{"formula": "Ba2O6TeZn", "sg": "R-3m", "xc": "HSE06", "ΔE_f [eV atom⁻¹]": -2.03}
{"formula": "B4Y", "sg": "P4/mbm", "lab value": "formation enthalpy -261.7 kJ/mol (UB4 type, 298 K, reaction calorimetry with Pt)", "xc": "r2SCAN+rVV10", "ΔE_f [eV atom⁻¹]": -0.67}
{"formula": "Ag2Pd2Zn", "sg": "I4/mmm", "xc": "r2SCAN", "ΔE_f [eV atom⁻¹]": -0.31}
{"formula": "Al2O4Sr", "sg": "C2", "lab value": "Al2O4Sr (P21): formation enthalpy -554.98 kcal/mol (298 K)", "xc": "r2SCAN", "ΔE_f [eV atom⁻¹]": -3.32}
{"formula": "double perovskite MnNiO6Tb2", "xc": "r2SCAN+U", "ΔE_f [eV atom⁻¹]": -2.89}
{"formula": "La3O3Sb", "sg": "C2/m", "xc": "HSE06", "ΔE_f [eV atom⁻¹]": -2.97}
{"formula": "PSBr", "sg": "P21/c", "xc": "r2SCAN+rVV10", "ΔE_f [eV atom⁻¹]": -0.28}
{"formula": "Cd5SeTe4", "sg": "I-4", "xc": "r2SCAN+rVV10", "ΔE_f [eV atom⁻¹]": -0.55}
{"formula": "FeMo24W7", "sg": "Fm-3m", "xc": "r2SCAN", "ΔE_f [eV atom⁻¹]": 0.02}
{"formula": "GaGe3Lu2Ni2", "sg": "Amm2", "xc": "r2SCAN", "ΔE_f [eV atom⁻¹]": -0.66}
{"formula": "BaPt5", "sg": "P6/mmm", "xc": "HSE06", "ΔE_f [eV atom⁻¹]": -0.54}
{"formula": "Th2CH2", "sg": "P-3m1", "xc": "r2SCAN", "ΔE_f [eV atom⁻¹]": -0.63}
{"formula": "Ag2S", "sg": "P21/c", "lab value": "formation enthalpy -32.6 kJ/mol (acanthite, 298.15 K)", "xc": "LDA", "ΔE_f [eV atom⁻¹]": -0.01}
{"formula": "Sb3Sc4Se", "sg": "R-3m", "xc": "r2SCAN", "ΔE_f [eV atom⁻¹]": -1.29}
{"formula": "BSbSi2", "sg": "I-42d", "xc": "r2SCAN", "ΔE_f [eV atom⁻¹]": 0.13}
{"formula": "CsFeO8S2", "sg": "P-3", "xc": "r2SCAN+U", "ΔE_f [eV atom⁻¹]": -1.80}
{"formula": "Ta4SiTe4", "sg": "Pbam", "xc": "r2SCAN+rVV10", "ΔE_f [eV atom⁻¹]": -0.57}
{"formula": "Se8TaV3", "sg": "P-6m2", "xc": "r2SCAN+rVV10", "ΔE_f [eV atom⁻¹]": -0.87}
{"formula": "KNaTe", "sg": "Pnma", "xc": "HSE06+D3", "ΔE_f [eV atom⁻¹]": -1.19}
{"formula": "O28SbSc8Si7", "sg": "Cm", "xc": "PBEsol", "ΔE_f [eV atom⁻¹]": -3.09}
{"formula": "PS4Y", "sg": "I41/acd", "xc": "r2SCAN+rVV10", "ΔE_f [eV atom⁻¹]": -1.24}
{"formula": "La10MgTi7O30", "sg": "P3", "xc": "r2SCAN", "ΔE_f [eV atom⁻¹]": -3.62}
{"formula": "CoSc2Zn", "sg": "Fm-3m", "xc": "r2SCAN", "ΔE_f [eV atom⁻¹]": -0.33}
{"formula": "Sb3O2Se3", "sg": "I4/mmm", "xc": "r2SCAN+rVV10", "ΔE_f [eV atom⁻¹]": -0.63}